First-principles data

ZrO2 in Pnma; PBEsol; formation energy from the elements -3.5 eV atom⁻¹ [expt.: ZrO2 (baddeleyite, P21/c): formation enthalpy = -258.2 kcal/mol]
WMoIrRh in Pmmm; LDA; formation energy from the elements -0.3 eV atom⁻¹
Re3S5Te in Cm; r2SCAN+D3(BJ); formation energy from the elements -0.4 eV atom⁻¹
2H-NbSe2 in P63/mmc; optB88-vdW; formation energy from the elements -0.9 eV atom⁻¹
Ir5Tl in Cmmm; r²SCAN; formation energy from the elements 0.3 eV atom⁻¹
tetragonal CaGaN in P4/nmm, No. 129; r2SCAN+D3(BJ) (remark: doubtful: it includes the strain energy of another functional's geometry); formation energy from the elements -0.9 eV atom⁻¹
monoclinic PbZn$_{3}$Se$_{2}$STe in Cm, No. 8; PBEsol+D3 (remark: doubtful: it includes the strain energy of another functional's geometry); formation energy from the elements -0.5 eV atom⁻¹
tetragonal Hf$_{3}$FeAl$_{4}$ in P4/mmm, No. 123; PET-OMat-S (machine-learned potential); formation energy from the elements -0.4 eV atom⁻¹